DFT results

Crystal	Symmetry	Case	Functional	Remark	Result
bare Mo(110) surface	-	adsorbed product of the step SiH2Cl2 → SiH2Cl* + Cl*, areal coverage of 0.89 per square nanometer	r²SCAN on r²SCAN+rVV10 geometries	the product may have lower forms	work function of the adsorbate-covered surface 4.73 eV
Zn segregated to the coincidence interface between Ru(0001) and Si-terminated 3C-SiC(111)	-	one solute atom per 0.76 nm², with SiC strained 1.4% and 1.4% to fit a 4:3 surface-cell match at 30° rotation	r2SCAN	not checked against measurements; an idealized interface, with no sites tried inside the SiC	free-surface segregation energy of a solute from a substitutional site in bulk Ru to the Ru fracture surface (negative if bound) -1.33 eV
gas-phase negative ion formation via e⁻ + SiH2(CO) → SiH(CO)⁻ + H	-	-	CCSD(T)//ωB97X-D3(BJ)	not checked against measurements	thermochemical threshold at 0 K 1.43 eV
the reaction ScBr2* + H* → ScBr* + HBr* on Al/Sc-terminated Al3Sc(111)	-	-	RPBE//rev-vdW-DF2	this method puts whole depositions too far uphill	energy of reaction with all species adsorbed separately 2.59 eV
AlI3_ad on the IrAl(110) facet terminated by both Al and Ir and already bearing Cl adatoms at an areal density of 7.8 nm⁻²	-	periodic surface cell of 1.02 square nanometres	rev-vdW-DF2	the layer rearranges into a higher form than its reference, and a lower one may exist	Bader net charge Q_ads 0.48 e; adsorption-induced work function change 0.53 eV; highest harmonic vibrational frequency of the adsorbate 387 cm^-1
alpha-cobalt	-	vanadium substitutional	RPBE	this method missed its lab check	ΔE^f (hydrostatic, ΔV/V0 = -1.5%) 19 meV; ΔE^f (hydrostatic, ΔV/V0 = +1.5%) -20 meV; strain-induced change in formation energy, (001) biaxial strain of -2% 55 meV; strain-induced change in formation energy, (001) biaxial strain of +2% -65 meV; change in defect formation energy at -1% strain under uniaxial stress along [100] 8 meV; change in defect formation energy at +1% strain under uniaxial stress along [100] -8 meV
monoclinic (P21/c) HfO2 with Sc on 6.25% of the cation sites and compensating vacancies on 1.56% of the O sites	-	clamped to the polar phase's (001) plane at +3% biaxial strain, in its own lowest orientation, one quasi-random Hf30Sc2O63 cell	r²SCAN+rVV10	-	cell volume divided by the number of cation sites 34.81 Å³; half the trace of the in-plane stress tensor (tensile positive) 4.1 GPa
first transition state in the aqueous cleavage of the Si-H bond of Si(GeH3)(SiH3)2-H (a cluster model of SiGe) by water	-	3 further explicit waters, in pure water, associative path; at this point: Si-O forms and 2 H transfers	B3LYP-D4/C-PCM	-	distance between the central Si and the leaving H 1.488 angstrom; magnitude of the imaginary vibrational frequency 511 cm^-1; length of the forming Si–O bond 1.827 angstrom; entering group–reaction centre–leaving group angle 95 deg
carbon	Fd-3m	defect pair of a carbon interstitial and a carbon interstitial, charge -1, spin 1/2, about C1 symmetry, nucleus: C with 3 C at 1.36 to 1.43 Å, part of the defect, 2.21 Å from the atom with the most spin	DD-PBE0 on HSE06 geometries	-	¹³C isotropic hyperfine parameter a_iso 153 MHz; ¹³C anisotropic hyperfine parameter b (A∥ = a + 2b) 30.7 MHz; Voronoi spin population of the atom 0.263 electrons
P-doped Si3Ge (P-4m2) with 4.17% of the Si sites substituted (1.5×10²¹ cm⁻³)	-	ordered alloy, periodic array of neutral dopants, site beside 4 Si, at the undoped r2SCAN lattice, site symmetry -42m, no spin-orbit coupling	HSE06 on r²SCAN geometries	not checked against measurements; another form is close in energy, and other methods may prefer it	VBM energy of the doped crystal relative to the pristine VBM, after alignment at the host cores -0.098 eV; band-unfolding weight of the VBM state 98 %; P contribution to the valence band maximum 2.5 %; doping-induced conduction band edge shift (aligned at the host cores) -0.083 eV; spectral weight PKm(k) of the conduction band edge state 100 %; phosphorus character of the conduction band edge 2.0 %
hydroxyl-covered hexagonal La2O3(0001) bearing 10.0 OH groups per square nanometer	-	surface O atom (bonded to 3 La, and to Mo of the adsorbate; 0.7 Å below the adsorbate-free surface's top heavy atom) beside the adsorbed product of the step O-H* + MoO2Cl2 → O-MoO2Cl* + HCl, areal coverage of 0.83 per square nanometer	HSE06 ΔSCF on r²SCAN+rVV10 geometries	its lab check passed, but had no case like this; one of several forms of this termination; the surface is metastable, as it has a lower form; the product may have lower forms; a little less sure, as it converged slowly	O 1s XPS peak position on a binding-energy scale zeroed at the adsorbate-free surface's vacuum level and calibrated with one measured line 534.08 eV
Al-for-N substitution in a monoclinic ZrO2(010) stack with TiN(001) electrodes on both sides and 5.5 extra O per nm²	-	2.0 Å off the electrode's outermost plane at interface 1, site: 5 Ti, 9.2×10¹³ per cm²	HSE06	one site in one model; the defect moves or rebonds away from this site; includes another atom's leaving its site	Bader partial charge of Al 2.58 e